{"formula": "Co", "sg": "Fm-3m", "case": "Br trapped at a vacancy, ferromagnetic", "xc": "r²SCAN on rescaled RPBE geometries", "remark": "not checked against measurements; the small cell strains the interstitial, raising its energy; this functional tends to overestimate metals' moments", "base-10 logarithm of the number of vacancies per host atom needed to bind half of the bromine atoms at 100 °C": -71.4, "base-10 logarithm of the number of vacancies per host atom needed to bind half of the bromine atoms at 400 °C": -39.7, "base-10 logarithm of the number of vacancies per host atom needed to bind half of the bromine atoms at 800 °C": -25.0}
{"formula": "NiSi", "sg": "Pnma", "case": "Br trapped at a vacancy of Si", "xc": "RPBE on rescaled r²SCAN geometries", "remark": "not checked against measurements; the small cell strains the interstitial, raising its energy", "base-10 logarithm of the number of vacancies per host atom needed to bind half of the bromine atoms at 100 °C": -47.5, "base-10 logarithm of the number of vacancies per host atom needed to bind half of the bromine atoms at 400 °C": -26.4, "base-10 logarithm of the number of vacancies per host atom needed to bind half of the bromine atoms at 800 °C": -16.6}